DFT results

an As vacancy with added O near the interface of Al2O3 on As-terminated In0.5Ga0.5As(001), 1.1 Å into the In0.5Ga0.5As from interface 1, the upper As-terminated (001) face of In0.5Ga0.5As against Al2O3 by HISS (remark: one site in one model; one charge is only metastable; includes a wider rearrangement of the stack; the same calculation in HSE06 missed its lab check) -> transition level above valence band of In0.5Ga0.5As (0/-1) -0.40 eV